DFT results

anatase (TiO2), Mn interstitial, under the most favourable growth conditions for the dopant, Δμ_Mn = -0.32 eV relative to the elemental phase
functional: r2SCAN with HSE06 band edges
remark: a lower state may be missing; not checked against measurements
formation energy (charge +4, Fermi level at VBM): -10.86 eV
formation energy (charge +3, Fermi level at VBM): -9.23 eV
formation energy (charge +2, Fermi level at VBM): -5.81 eV
formation energy (EF = Eg/2): -3.78 eV

B-Nb2O5, Ti interstitial, under the most favourable growth conditions for the dopant, Δμ_Ti = -3.62 eV relative to the elemental phase
functional: r2SCAN with HSE06 band edges + a polaron self-interaction correction
remark: a lower state may be missing; not checked against measurements
formation energy (charge +3, Fermi level at VBM): -9.37 eV